Formula; System; Method; Remark; E_sol per Dy (bixbyite Dy2O3 → monoclinic HfO2) [eV per Dy]
unsupported (001) nanosheet comprising 6 cationic layers of m-Hf0.5Zr0.5O2 (P21/c); Hf/Zr alternating planes, 2×1 cell, bare surfaces, 2 Dy_Hf and 1 V_O per 53 Å² cell, dopants in the central layers; LDA on r2SCAN+rVV10 geometries; not checked against measurements; 0.513